Calculations on Ga<sub>2</sub>TeS (P-3m1, trigonal) (uniaxial [1-100] strain of -1.6%) with BEEF-vdW yield a strain energy E<sub>s</sub> of 1.459 meV/atom and a σ<sub>uniaxial</sub> (tensile > 0) of -1.065 GPa. Calculations on CuAu-type copper indium sulfide (uniaxial [110] strain of -0.5%) with GGA-PBEsol yield a strain energy E<sub>s</sub> of 0.077 meV/atom and a σ<sub>uniaxial</sub> (tensile > 0) of -0.202 GPa. Calculations on CaSiP2O8 (C2/c) (-1.2% uniaxial strain along [001]) with GGA-PBEsol yield a strain energy E<sub>s</sub> of 0.745 meV/atom and a σ<sub>uniaxial</sub> (tensile > 0) of -1.615 GPa. Calculations on Sn<sub>2</sub>Ge<sub>3</sub>SSe<sub>4</sub> (R3m, rhombohedral) (-1.2% (10-10) biaxial strain) with r2SCAN meta-GGA yield a strain energy E<sub>s</sub> of 1.285 meV/atom and an average in-plane stress (tensile positive) of -0.587 GPa. With GGA-PBEsol, we obtain for CdHgSeTe (Pmm2, orthorhombic) (+1% (010) biaxial strain) a strain energy E<sub>s</sub> of 1.216 meV/atom and an average in-plane stress (tensile positive) of 0.693 GPa. With PET-OMAD-S (machine-learned potential), we obtain for Nb<sub>4</sub>MoSi<sub>3</sub>C<sub>8</sub> (P3m1, trigonal) (+1.6% (0001) biaxial strain) a strain energy E<sub>s</sub> of 6.183 meV/atom and an average in-plane stress (tensile positive) of 4.931 GPa. Calculations on Y<sub>2</sub>Zr<sub>2</sub>Rh<sub>3</sub> (R-3m, rhombohedral) (+1% (0001) biaxial strain) with PET-OMat-S (machine-learned potential) yield a strain energy E<sub>s</sub> of 1.920 meV/atom and an average in-plane stress (tensile positive) of 1.442 GPa. With CHGNet 0.3.0 (machine-learned potential), we obtain for wurtzite ZnTe (P63mc) (-1.5% biaxial strain in the (11-20) plane) a strain energy E<sub>s</sub> of 1.608 meV/atom and an average in-plane stress (tensile positive) of -0.520 GPa. With PET-OMat-S (machine-learned potential), we obtain for Mn<sub>3</sub>FeCo<sub>2</sub>Ni<sub>6</sub> (Pmm2, orthorhombic) ((001)-plane biaxial strain: +2%, cell clamped out of plane) a strain energy E<sub>s</sub> of 10.35 meV/atom and an average in-plane stress (tensile positive) of 7.058 GPa. Calculations on cubic perovskite strontium ferrate(IV) (+2% (111) biaxial strain) with r2SCAN meta-GGA (remark: doubtful) yield a strain energy E<sub>s</sub> of 9.223 meV/atom. With PET-OMAD-S (machine-learned potential), we obtain for L12 TiPt3 (Pm-3m) (-3% uniaxial strain along [110], other dimensions held) a strain energy E<sub>s</sub> of 18.71 meV/atom and a σ<sub>uniaxial</sub> (tensile > 0) of -14.27 GPa. With GGA-PBEsol, we obtain for Rb<sub>2</sub>CaSe<sub>2</sub>O<sub>8</sub> (R-3m, rhombohedral) (-1.5% (0001) biaxial strain) a strain energy E<sub>s</sub> of 2.412 meV/atom and an average in-plane stress (tensile positive) of -1.450 GPa. Calculations on Li<sub>14</sub>Mn<sub>2</sub>O<sub>9</sub> (P-3, trigonal) ((0001)-plane biaxial strain: +3%, cell clamped out of plane) with rigid-ion Morse (force field) yield a strain energy E<sub>s</sub> of 9.478 meV/atom and an average in-plane stress (tensile positive) of 4.873 GPa. With r2SCAN meta-GGA, we obtain for RbYbSe<sub>2</sub> (R-3m, rhombohedral) (+1% (0001) biaxial strain) (remark: 4f levels left out) a strain energy E<sub>s</sub> of 1.604 meV/atom. With PET-OMat-S (machine-learned potential), we obtain for ReWCr<sub>10</sub> (P-1, triclinic) ((001)-plane biaxial strain: +3%, cell clamped out of plane) a strain energy E<sub>s</sub> of 35.23 meV/atom and an average in-plane stress (tensile positive) of 14.50 GPa. Calculations on Ba<sub>3</sub>Mg<sub>3</sub>In<sub>2</sub>Ga (P-62m, hexagonal) (+3% (11-20) biaxial strain) with r2SCAN meta-GGA (remark: doubtful) yield a strain energy E<sub>s</sub> of 7.522 meV/atom. With GGA-PBEsol, we obtain for Rb<sub>2</sub>Al<sub>2</sub>PbSn (P4mm, tetragonal) (applied [110]–[001] shear of +4.5%) a strain energy E<sub>s</sub> of 1.894 meV/atom and a shearing stress of 0.415 GPa. With BEEF-vdW, we obtain for Mg<sub>2</sub>Ga<sub>2</sub>S<sub>5</sub> (P-3m1, trigonal) (-2% (0001) biaxial strain) a strain energy E<sub>s</sub> of 7.818 meV/atom and an average in-plane stress (tensile positive) of -2.926 GPa. With PET-OMat-S (machine-learned potential), we obtain for LaPtIn<sub>4</sub>Ga<sub>2</sub> (P4/mmm, tetragonal) ((001)-plane biaxial strain: +3%, cell clamped out of plane) a strain energy E<sub>s</sub> of 16.22 meV/atom and an average in-plane stress (tensile positive) of 3.439 GPa. With SevenNet-0 (machine-learned potential), we obtain for CuSbAs<sub>2</sub> (I-42d, tetragonal) (+1.5% (001) biaxial strain) a strain energy E<sub>s</sub> of 0.432 meV/atom and an average in-plane stress (tensile positive) of 0.215 GPa. Calculations on AgCuO<sub>2</sub> (P2<sub>1</sub>/c, monoclinic) (applied [100]–[010] shear of +3.6%) with r2SCAN meta-GGA yield a strain energy E<sub>s</sub> of 2.096 meV/atom and a shearing stress of 1.596 GPa. With SevenNet-0 (machine-learned potential), we obtain for Sc<sub>3</sub>AsSeS (Imm2, orthorhombic) (-0.5% (001) biaxial strain) a strain energy E<sub>s</sub> of 0.371 meV/atom and an average in-plane stress (tensile positive) of -0.609 GPa. With MEAM (force field), we obtain for Pt2Al3 (P-3m1) (+2.4% uniaxial strain along [0001]) a strain energy E<sub>s</sub> of 6.486 meV/atom and a σ<sub>uniaxial</sub> (tensile > 0) of 5.122 GPa. With MACE-MPA-0 (machine-learned potential), we obtain for CsCl-type TiRu (under uniaxial strain of +1.5% in the [111] direction, other dimensions fixed) a strain energy E<sub>s</sub> of 3.296 meV/atom and a σ<sub>uniaxial</sub> (tensile > 0) of 4.700 GPa. Calculations on M'-type lutetium tantalate (+1.5% (010) biaxial strain) with PET-MAD-S 1.6+D3(BJ) (machine-learned potential) yield a strain energy E<sub>s</sub> of 5.646 meV/atom and an average in-plane stress (tensile positive) of 4.996 GPa. Calculations on CaRuPb2O6 (R-3) (+3% uniaxial strain along [1-100]) with PET-OMat-S (machine-learned potential) yield a strain energy E<sub>s</sub> of 3.329 meV/atom and a σ<sub>uniaxial</sub> (tensile > 0) of 2.449 GPa. With r2SCAN meta-GGA, we obtain for Ga6Al2P5Sb3 (R3m) (-1.6% biaxial strain in the (11-20) plane) a strain energy E<sub>s</sub> of 5.878 meV/atom and an average in-plane stress (tensile positive) of -2.500 GPa. Calculations on Sr2RuAlO6 (Fm-3m) (+2% biaxial strain in the (001) plane, other dimensions held) with MACE-MPA-0 (machine-learned potential) (remark: not the ground state) yield a strain energy E<sub>s</sub> of 9.896 meV/atom and an average in-plane stress (tensile positive) of 6.376 GPa. Calculations on In<sub>2</sub>Ga<sub>4</sub>Te<sub>3</sub>S<sub>3</sub> (Cm, monoclinic) (applied [010]–[001] shear of +2.25%) with MACE-MPA-0+D3(BJ) (machine-learned potential) yield a strain energy E<sub>s</sub> of 0.290 meV/atom and a shearing stress of 0.154 GPa. With PET-OMAD-S (machine-learned potential), we obtain for chalcopyrite ZnSnP2 (I-42d) (+1% biaxial strain in the (110) plane) a strain energy E<sub>s</sub> of 1.952 meV/atom and an average in-plane stress (tensile positive) of 1.388 GPa. With HSE06 hybrid DFT, we obtain for tin (Sn) (Cmcm, orthorhombic) (+3% (001) biaxial strain) a strain energy E<sub>s</sub> of 17.86 meV/atom and an average in-plane stress (tensile positive) of 2.394 GPa. With rev-vdW-DF2, we obtain for Hg2SO4 (P2/c) (-1.6% uniaxial strain along [010]) a strain energy E<sub>s</sub> of 0.396 meV/atom and a σ<sub>uniaxial</sub> (tensile > 0) of -0.382 GPa.